With HISS, we obtain for Cu$_{6}$SnGe (P4/mmm, #123) a calculated energy band gap of 0.00 eV.
With r2SCAN, we obtain for Mo2WAl3O12 (C2/m) a cell volume per atom of 10.0 A^3/atom.
Calculations on Hf$_{2}$WS$_{2}$Se$_{4}$ (P3m1, #156) with rev-vdW-DF2 yield a formation energy of -0.97 eV per atom.
With PBEsol, we obtain for AgPdSn (F$\bar{4}$3m, #216) a bulk modulus B$_{0}$ of 107 GPa.
With MACE-MPA-0 (machine-learned potential), we obtain for Sc$_{3}$CuO (P4/mbm, #127) a C$_{44}$ of 67.88 GPa, a ν (Hill average) of 0.253, a longitudinal sound speed in the polycrystalline material of 6.356 km s⁻¹, a polycrystalline transverse sound velocity of 3.656 km s⁻¹ and an elastic Debye temperature θ$_{D}$ of 477.7 K.
Calculations on In$_{5}$Ga$_{3}$Bi$_{8}$ (C2/m, #12) with r2SCAN (remark: doubtful) yield a DOS near E$_{F}$ (about ±0.4 eV) of 0.578 states/eV per atom.
With PET-OMAD-S (machine-learned potential), we obtain for La3In3Se2S4 (P1) a lowest zone-center optical phonon frequency (negative if imaginary) of 37.91 1/cm.
With r2SCAN, we obtain for InB6As7 (R3) a C$_{13}$ of 42.77 GPa, a C$_{33}$ of 284.0 GPa, a C$_{44}$ of 93.17 GPa, a ν (Hill average) of 0.170, a Vickers hardness (empirical model) of 15.35 GPa and a longitudinal sound speed in the polycrystalline material of 6.860 km s⁻¹.
With LDA, we obtain for MnIrCoGe (F$\bar{4}$3m, #216) a magnetization M of 1.24 μB/atom.
Calculations on MgHgPb$_{2}$As$_{4}$ (I$\bar{4}$, #82) with MACE-MPA-0 (machine-learned potential) yield a bulk modulus B$_{0}$ of 44 GPa.
With AM05, we obtain for PbCdSn$_{2}$Se$_{4}$ (Imma, #74) (remark: doubtful: it includes the strain energy of another functional's geometry) a formation energy of -0.49 eV per atom.
Calculations on β-diplutonium trioxide (+3.6% strain along [11$\bar{2}$0], no Poisson relaxation) with r2SCAN (remark: doubtful) yield a DOS near E$_{F}$ (about ±0.2 eV) of 0.901 states/eV per atom and a spin polarization ratio near the Fermi energy of 100 %.
Calculations on InAl$_{2}$PSb$_{2}$ (Cm, #8) with LDA yield a calculated lowest direct bandgap of 0.651 eV.
With vdW-DF-C09, we obtain for Sn$_{3}$PtS$_{6}$Se$_{2}$ (P3m1, #156) a calculated lowest direct bandgap of 1.384 eV.
With HSE06, we obtain for Cd5SSeTe3 (R3m, no. 160) (+4.5% biaxial (0001) strain at constant perpendicular cell length) a mean distance to the closest neighbouring atom of 2.775 Å, a minimum first-shell coordination distance d$_{min}$ of Te of 2.879 Å and a largest Te–ligand distance in the first coordination shell of 2.884 Å.
Calculations on MgCd$_{6}$S$_{7}$ (R3m, #160) ((0001)-plane biaxial strain: +1.5%) with HSE06 yield a calculated energy band gap of 2.30 eV.
Calculations on LaCdPTe (R$\bar{3}$m, #166) with SevenNet-0 (machine-learned potential) yield a lowest zone-center optical phonon frequency (negative if imaginary) of 24.99 1/cm.
With PET-OMAD-S (machine-learned potential), we obtain for TiMoCN (R3m) a cell volume per atom of 9.8 A^3/atom.
Calculations on KAgCrO4 (I-4) with PBEsol (remark: doubtful) yield a directionally averaged hole effective mass (harmonic mean) of 7.290 m_0.
Calculations on gallium(III) phosphate (P6$_{2}$22, #180) with PBEsol yield a conduction-band effective mass of 0.49 m_0.
With vdW-DF-C09, we obtain for VOI (P2/c, #13) a calculated energy band gap of 0.00 eV.
With r2SCAN, we obtain for Zr$_{2}$VCu$_{3}$ (P4/mmm, #123) (remark: doubtful: the cells may be in different spin or electronic states, so their differences needn't come from the stated change) an a of 3.055 Å, a c lattice constant of 10.02 Å and a mean V-site bond distance (CN = 8) of 2.527 Å.
With PBEsol, we obtain for La$_{4}$Cu$_{4}$O$_{4}$SSe$_{3}$ (P4mm, #99) (uniaxial strain ε = +0.8% along [110]) a conduction-band effective mass of 0.55 m_0.
With HSE03, we obtain for TiNb4C4 (I4/m) (+2% uniaxial strain along [110], other dimensions held) a calculated energy band gap of 0.00 eV.